compound, symmetry, functional, energy of formation [eV per atom], measured
SrC2-I, -, revPBE+D3, 0.0, "formation enthalpy -84.5 kJ/mol (tetragonal, 298 K)"
chalcopyrite MgSiP2, I-42d, rev-vdW-DF2, -0.5, -